Simulation summary

r²SCAN+SOC gives the (010) surface plane of Y₅TeSe₅ (C2/m) (film thickness 8.6 Å) an electronic DOS in a window of about ±0.2 eV centered on the Fermi energy of 0.346 states/eV per atom.

DFT (LDA) gives VMo₂S₃Se₃ (Cm) an electronic DOS in a window of about ±0.2 eV centered on the Fermi energy of 0.407 states/eV per atom.

hybrid DFT (HSE06) predicts that the (10-10) surface of Y3Au2Ag3 (P-62m) (19.1 Å film) has an electronic DOS in a window of about ±0.2 eV centered on the Fermi energy of 0.507 states/eV per atom.

r²SCAN+D3(BJ)-ATM gives Rh₂SrB₂ (Fddd) an electronic DOS in a window of about ±0.2 eV centered on the Fermi energy of 0.181 states/eV per atom.

hybrid DFT (HSE06) predicts that the (110) surface plane of PdBi₂ (Fm3̄m) (film thickness 11.9 Å) has an electronic DOS in a window of about ±0.2 eV centered on the Fermi energy of 0.312 states/eV per atom.

SCAN+rVV10 gives the (010) surface plane of Sn₂CuAu₂Ni (Immm) (film thickness 8.3 Å) (remark: doubtful) an electronic DOS in a window of about ±0.2 eV centered on the Fermi energy of 0.437 states/eV per atom.

hybrid DFT (HSE06) predicts that the (101̄0) surface plane of Sn₃PtRh₂La₃ (P6̄2m) (film thickness 19.4 Å) has an electronic DOS in a window of about ±0.2 eV centered on the Fermi energy of 0.444 states/eV per atom.

DFT (r2SCAN) predicts that the (101) surface plane of IrFe₅ (P4/mmm) (film thickness 10.7 Å) has an electronic DOS in a window of about ±0.2 eV centered on the Fermi energy of 0.563 states/eV per atom, an electron spin polarization in an energy window around E_F of -41.98 % and a maximum atom-resolved spin moment of 3.304 μB.